## clean Ir(111) single-crystal surface, ordered monolayer of the amine C18H39N (R-NH2 → RNH2*, R = octadecyl), packing density 4.49 molecules/nm², 2 per supercell
r2SCAN+rVV10 on rev-vdW-DF2 geometries results
remark: not checked against measurements
work function of the bare surface: 5.64 eV